Calculated properties

With r2SCANh, we obtain for Ag6(TeO6)(O2) (P-1) a heat of formation of -0.4 eV/atom.
With r2SCANh, we obtain for TiHf$_2$O$_6$ (Pbcn, no. 60) a clamped-ion dielectric permittivity ε(∞) of 4.75, a minimum optical phonon frequency at q = 0 of 65 cm^-1 and a highest zone-centre phonon wavenumber with the longitudinal-optical (LO) correction of 836 cm^-1.